Computed values

We ran GGA-PBEsol on VCr2Mn in F-43m and found that its energy of formation is -0.12 eV/atom.
We ran SevenNet-0 (machine-learned potential) on Cs2AgPbBr3Cl3 in Fmm2 and found that its highest zone-centre vibration of the computed cell is 162.4 cm⁻¹.
When Cu substituting for Pd in CaPt3PdB in P6/mmm (1 in 6) is calculated with HSE, the density of states within about 0.4 eV of the Fermi level is 0.316 states/eV per atom.
When $\mathrm{Zn_{Mg}}$ (next to 4 Pt and 4 Rh) in Mg$_{3}$RhPt$_{2}$ in P$\bar{3}$m1, no. 164 (1 in 24) is calculated with GGA-PBEsol, the density of states within about 0.4 eV of the Fermi level is 0.244 states/eV per atom.
When $\mathrm{Cd_{Al}}$ (next to 8 Al, 2 Cu and 2 Ti) in TiAgCuAl$_{9}$ in P4mm, no. 99 (1 in 36) is calculated with r²SCAN, the density of states within about 0.4 eV of the Fermi level is 0.379 states/eV per atom.
We ran HSE on $\mathrm{Vac_{S}}$ (q = 0) (2-fold site) in HfSnS$_{2}$Se$_{2}$ in C2, no. 5 (24-atom cell) and found that its calculated gap between filled and empty levels is 0.000 eV.
When Mg$_{6}$RhAg in I4/mmm, no. 139 is calculated with GGA-PBEsol, the density of states within about 0.4 eV of the Fermi level is 0.350 states/eV per atom.
When a slab model of the (101) surface of Rh$_{5}$Zn (about 10 Å thick ({331} on the underlying cubic axes), with Ir for the outermost Rh) is calculated with GGA-PBEsol, the density of states within about 0.2 eV of the Fermi level is 1.292 states/eV per atom.
When a neutral Ca vacancy (next to 2 Al, 6 Ca and 6 Mg) in Ca6Mg5Al in C2/m (24-atom cell, from the pure elements) is calculated with HSE (remark: doubtful: it includes the strain energy of another functional's geometry), the defect formation energy is 1.04 eV.
We ran GGA-PBEsol on AuSn$_{3}$Sb in P1, no. 1 and found that its lattice constant a is 6.501 Å, its lattice constant b is 6.514 Å and its lattice constant c is 6.760 Å.
When the (010) surface of MgCd$_{3}$S$_{3}$Se in Cm, no. 8 (10.3 Å film) is calculated with GGA-PBEsol, the ionization energy is 6.01 eV.
We ran r2SCAN+SOC on $\mathrm{Nb_{Zr}}$ in rocksalt ZrC (1 in 16) and found that its substitution energy is 0.53 eV.
We ran GGA-PBEsol on Cs$_{2}$HgClBr$_{3}$ in Immm, no. 71 and found that its lowest optical phonon at the zone centre (negative if imaginary) is 29.07 cm⁻¹.
When $\mathrm{P_{Te}}$ in Rb$_{4}$HfTe$_{4}$ in I$\bar{4}$2m, no. 121 (1 in 16) is calculated with r2SCAN+rVV10, the net spin moment of the cell is 1 μB and the largest spin moment on one atom is 0.428 μB.
We ran HSE on the (110) surface of Fe2Al in I41/amd (7.6 Å film) and found that its density of states within about 0.2 eV of the Fermi level is 0.307 states/eV per atom, its spin polarisation near the Fermi level is -13.84 % and its largest spin moment on one atom is 3.113 μB.
We ran SevenNet-l3i5 (machine-learned potential) on PdNiCu$_{2}$ in R$\bar{3}$m, no. 166 (remark: without LO-TO splitting) and found that its top optical phonon is 270 cm-1.
We ran rev-vdW-DF2 on $\mathrm{Li_{Mg}}$ (8-fold site) in Mg$_{4}$Au$_{5}$Cu in P4/mmm, no. 123 (1 in 16) and found that its density of states within about 0.4 eV of the Fermi level is 0.265 states/eV per atom.
We ran r2SCAN+D3(BJ) on $\mathrm{O_{i}}$ (q = 0) in Ca$_{3}$CuIn$_{3}$Si$_{2}$ in P31m, no. 157 (27-atom cell) and found that its density of states within about 0.4 eV of the Fermi level is 0.249 states/eV per atom.
When Pt$_{5}$PdCo$_{5}$Ni in Cm, no. 8 is calculated with GGA-PBEsol, the net moment is 1.02 μB/atom.
When the (10$\bar{1}$0) surface of Nb$_{6}$CN$_{2}$ in P$\bar{3}$1m, no. 162 (13.8 Å film) is calculated with rev-vdW-DF2, the work function is 3.90 eV.
We ran MACE-MPA-0 (machine-learned potential) on Pb3CdTe4 in R-3m and found that its volume is 33.6 Å³/atom.
We ran r2SCAN+rVV10 on the (11$\bar{2}$0) surface of MgY$_{2}$CoO$_{6}$ in R$\bar{3}$, no. 148 (8.1 Å film) and found that its net moment is 0.23 μB/atom.
We ran r²SCAN on AgCuIn$_{2}$Te$_{4}$ in I$\bar{4}$2m, no. 121 (remark: doubtful: the gap is so narrow that the bands may be inverted) and found that its mean electron mass is 0.03 m_e.
When NbAsTe in C2/m, no. 12 is calculated with r2SCAN+SOC, the density of states within about 0.4 eV of the Fermi level is 0.579 states/eV per atom.
We ran vdW-DF-cx on LuPtSi in Fdd2, no. 43 and found that its calculated band gap is 0.00 eV.
We ran HSEsol on the (101) surface of SrMnSb$_{2}$ in P4/nmm, no. 129 (8.1 Å film) (remark: not the ground state; doubtful: it includes the strain energy of another functional's geometry) and found that its surface energy is 0.91 J/m2.
We ran r²SCAN on the (001) surface of Pt$_{6}$Pd$_{5}$Ga in Immm, no. 71 (17.5 Å film) and found that its work function is 5.27 eV.
We ran r²SCAN on Gd5Sb3 in P63/mcm and found that its density of states within about 0.4 eV of the Fermi level is 0.611 states/eV per atom, its spin polarisation near the Fermi level is 2.74 % and its largest spin moment on one atom is 7.724 μB.
We ran r2SCAN+D3(BJ)+SOC on a sheet of GeSeTe in C2/m (1 layer) and found that its cleavage energy is 0.37 J/m2.
We ran HSE on $\mathrm{Vac_{O}}$ (q = 0) (4-fold site) in Sr$_{2}$ScTiO$_{6}$ in C2/m, no. 12 (30-atom cell) and found that its density of states within about 0.4 eV of the Fermi level is 0.150 states/eV per atom, its spin polarisation near the Fermi level is -51.08 %, its net spin moment of the cell is 1 μB and its largest spin moment on one atom is 0.246 μB.
We ran r²SCAN on vanadium incorporated on the titanium sublattice in TiMo$_{3}$Si$_{2}$C$_{6}$ in P3m1, no. 156 (1 in 4) and found that its lattice constant a is 3.149 Å, its lattice constant c is 16.64 Å, its mean distance from the doped site to its 4 nearest neighbours is 1.931 Å and its change in volume per atom is -0.694 %.
We ran r²SCAN on $\mathrm{Ga_{B}}$ in Pt$_{3}$B in P222$_{1}$, no. 17 (1 in 8) and found that its density of states within about 0.4 eV of the Fermi level is 0.459 states/eV per atom.